First-principles data

DFT-PBE predicts that CoNiSi in F$\bar{4}$3m (keeping the PtNiSi lattice) has a DOS near E$_F$ (about ±0.2 eV) of 1.684 states/eV per atom, a ⟨v$_F$⟩ of 1.830 10⁵ m/s, a spin polarization near the Fermi level of -69.99 % and a maximum site-projected spin moment of 1.702 μ_B.
revPBE gives NiTaNbMo$_3$ in Cmm2 (keeping the TiTaNbMo$_3$ lattice) a DOS near E$_F$ (about ±0.2 eV) of 0.787 states/eV per atom.